Simulation summary

Within BLYP, N on the C site (site 6 of 7) in Hf2Ta3Nb2C7 [I4mm] (14.3% N-doped) is found to have a DOS near EF (about ±0.4 eV) of 0.309 states/eV per atom.

MgNiN [P4/mmm] was studied in DFT-HSE06, where its theoretical electronic band gap equals 0.00 eV.

Within DFT-PBEsol, Mg2OS [I-42d] is found to have a formation energy of -1.99 eV atom⁻¹.

The (11-20) surface of NiAgCu5 [R3m] (3.9 Å film) was studied in DFT-PBEsol, where its magnetic moment equals 0.08 μB/atom.

Within TM, Ti3MoRh [Cmcm] (remark: doubtful: it includes the strain energy of another functional's geometry) is found to have a formation energy of -0.41 eV atom⁻¹.

Within DFT-r2SCAN, Bi substituting for S in LiSbS [P21/m] (1 in 8) is found to have a cell parameter a of 4.594 Å, a lattice constant b of 4.389 Å, a c of 7.281 Å, a doped-site bond distance d_avg, averaged over the 5 nearest neighbours of 2.857 Å and a change in average atomic volume of 4.159 %.

The (110) face of MnPt2Al [P4/mmm] (12.1 Å thick layer) was studied in DFT-HSE06 (remark: not the ground state; doubtful: it includes the strain energy of another functional's geometry), where its surface energy σ equals 1.62 J m⁻².

Within DFT-PBEsol, a (110)-oriented film of La5ScZn4 (~8 Å thick, outermost Zn replaced by Cu) is found to have an average nearest-neighbour interatomic distance of 3.024 Å, a geometric thickness (center to center of the outermost atoms) of 5.192 Å and a first-neighbor distance from a substitutional site to the film's host atoms of 2.881 Å.

Within DFT-HSE06, La2Pd4Zn3In [P-4m2] is found to have a DOS near EF (about ±0.4 eV) of 0.506 states/eV per atom.

The (010) surface of La2CoMnO6 [P21/c] (10.8 Å film) was studied in SOGGA, where its theoretical electronic band gap equals 0.00 eV.

Within DFT-PBEsol, the (0001) face of Nb5Mo4 [P-3m1] (8.3 Å thick layer) is found to have a vacuum work function of 3.84 eV.

Within DFT-r2SCAN, TiPdIn [P-62m] (remark: doubtful) is found to have an atomic volume of 17.5 Å3/atom.

Within DFT-HSE06, the (010) face of Sn2Se3 [Pnma] (6.0 Å thick layer) (remark: doubtful: the cells may differ in a second way, such as a distortion that only some of them made, so their differences needn't come from the stated change) is found to have a theoretical minimum vertical band gap of 2.094 eV.

Within rev-vdW-DF2, the neutral B interstitial in Ca2Ir3PdGe4 [P-4m2] (30-atom supercell, elemental reference states) (remark: doubtful: it includes the strain energy of another functional's geometry) is found to have an energy of formation of 1.14 eV.

Within DFT-PBEsol, the (10-10) surface of La2Pd6Sn [P-3m1] (9.9 Å film) (remark: doubtful) is found to have a DOS near EF (about ±0.2 eV) of 0.586 states/eV per atom.

The (110) surface of YSc2Ni3 [P4/mmm] (9.0 Å film) was studied in DFT-r2SCAN, where its surface energy σ equals 1.26 J m⁻².